Simulation summary

With r2SCAN+rVV10, we obtain for the reaction SiH2I2(g) → SiH2I* + I* (dissociative adsorption; the two halves go to neighbouring atoms of two dimers in one row) at whichever two nearby dimer atoms give the lowest path (bare Si and bare Si) on clean Si(001)-2x1 (in-plane supercell area 2.36 nm²) (remark: a state with two lone dangling bonds may have a lower, spin-polarized form) a Si-Si bond length of the newly formed bond in the product of 2.34 angstrom and a d_I-Si (new bond, final state) of 2.50 angstrom.

Calculations on the reaction Si2H6(g) → Si2H5* + H* (dissociative adsorption) at the two atoms of one dimer (bare Si and bare Si) on clean Si(001)-2×1 with a single C atom immediately beneath the site (in-plane supercell area 2.36 nm²) with r2SCAN+rVV10 yield a Si-Si bond length of the newly formed bond in the product of 2.35 angstrom and a d_H-Si (new bond, final state) of 1.49 angstrom.

Calculations on the reaction Si2H6(g) → SiH3* + SiH3* (dissociative adsorption; SiH3 goes to the Si atom and SiH3 to the Ge atom) at the two atoms of one dimer (bare Si and bare Ge) on otherwise H-passivated Si(001)-2×1 surface (in-plane supercell area 2.36 nm²) with r2SCAN+rVV10 yield a Si-Si bond length of the newly formed bond in the product of 2.35 angstrom and a d_Si-Ge (new bond, final state) of 2.37 angstrom.